Computed values

PBEsol on r2SCAN geometries run on Zn substituted at the Zr position in non-crystalline ZrB2, sample mean, one value per site (remark: not checked against measurements; a learned potential made the glass; some hops differ from the host atom's; only 1 site gave a value; sites were chosen for an easy hop of the host's atom) finished: activation energy of the vacancy hop relative to Zr's own (barrier difference less binding) = -0.20 eV
PBEsol on r2SCAN geometries run on Sb substituted at the Zr position in non-crystalline Cu50Zr50, sample mean, one value per site (remark: the same calculation in r2SCAN missed its lab check; a learned potential made the glass; only 1 site gave a value; sites were chosen for an easy hop of the host's atom) finished: activation energy of the vacancy hop relative to Zr's own (barrier difference less binding) = 0.21 eV